Computed values

DFT-HSE06 gives tetragonal Ba4PdP2 [I-42d, #122] a calculated E_gap of 0.99 eV. r2SCAN+rVV10 gives orthorhombic KGdCdTe3 [Cmcm, #63] a calculated E_gap of 1.79 eV. DFT-HSE06 gives trigonal PbMnBr6 [P-31m, #162] a calculated E_gap of 0.81 eV. DFT-HSE06 predicts that MgMn4Si8O22 [P1] has a calculated E_gap of 1.96 eV. DFT-r2SCAN predicts that orthorhombic Ba6Ga2Bi [Immm, #71] has a calculated E_gap of 0.00 eV. DFT-HSE06 gives orthorhombic CaYAgTe2S [Cmcm, #63] a calculated E_gap of 1.48 eV. DFT-r2SCAN predicts that tetragonal PdPt9Sb2 [P4/mmm, #123] has a calculated E_gap of 0.00 eV. DFT-HSE06 gives C10H20Cl2N2O2Si2 [P21/c] a calculated E_gap of 5.93 eV. DFT-r2SCAN predicts that Rb3LiPb4 [Cmcm] has a calculated E_gap of 0.55 eV. DFT-r2SCAN gives tetragonal La8Ge5Te [I-4, #82] a calculated E_gap of 0.00 eV. DFT-HSE06 predicts that triclinic Ra2CrN3 [P-1, #2] has a calculated E_gap of 1.75 eV. DFT-HSE06 predicts that La5O4F7 [C2] has a calculated E_gap of 6.45 eV. DFT-r2SCAN predicts that triclinic YAgW2O8 [P-1, #2] has a calculated E_gap of 1.95 eV. DFT-HSE06 predicts that tetragonal LiRuTeO6 [P42nm, #102] has a calculated E_gap of 1.81 eV. DFT-HSE06 predicts that tetragonal Fe2Ge [I4/mmm, #139] has a calculated E_gap of 0.00 eV. DFT-HSE06 gives tetragonal FrPb2F5 [I4/mmm, #139] a calculated E_gap of 4.73 eV. DFT-HSE06 gives monoclinic Ba5AsI5 [C2/m, #12] a calculated E_gap of 0.00 eV. DFT-HSE06 gives monoclinic Na2Ti6O13 (sodium hexatitanate) [C2/m, #12] a calculated E_gap of 4.65 eV. Experiment gives Na2Ti6O13 (C2/m) a band gap of 3.5 eV (powder). DFT-HSE06 gives Ba4CoNbO8 [Cmmm] a calculated E_gap of 3.02 eV. GW (G₀W₀@r2SCAN) gives chalcopyrite-type zinc silicon phosphide a calculated E_gap of 2.19 eV. Measurements on ZnSiP2 (I-42d) find a band gap of 2.2 eV (approximate value). DFT-r2SCAN gives tetragonal TiVCu4Al2 [P4/mmm, #123] a calculated E_gap of 0.00 eV. r2SCAN+rVV10 gives C14H6CaCuN2O8 [P21/c] a calculated E_gap of 1.84 eV. DFT-HSE06 gives tetragonal K2SrSnTe4 [I-42m, #121] a calculated E_gap of 1.64 eV. r2SCAN+U predicts that cubic Cu3Co4ZrO12 [Im-3, #204] has a calculated E_gap of 0.00 eV. DFT-HSE06 gives tetragonal MnPtHfO6 [P42nm, #102] a calculated E_gap of 2.11 eV. DFT-HSE06 gives monoclinic CdP2 (cadmium diphosphide) [P21/c, #14] a calculated E_gap of 1.18 eV. When CdP2 (phase not stated) is measured, the band gap is 2.02 eV. DFT-HSE06 gives ZrPTe [P4/nmm] a calculated E_gap of 0.00 eV. DFT-HSE06 predicts that triclinic C20H10Cl2N2O2 (dichloroquinacridone) [P-1, #2] has a calculated E_gap of 1.91 eV. DFT-r2SCAN predicts that orthorhombic BaCu2CoSe4 [Ama2, #40] has a calculated E_gap of 0.00 eV. DFT-HSE06 predicts that triclinic C34H35N3O2 [P1, #1] has a calculated E_gap of 3.97 eV. DFT-HSE06 predicts that rhombohedral Tl3U3TcS8 [R-3m, #166] has a calculated E_gap of 0.00 eV. DFT-HSE06 predicts that monoclinic RbPb2YCl8 [P2/m, #10] has a calculated E_gap of 4.38 eV.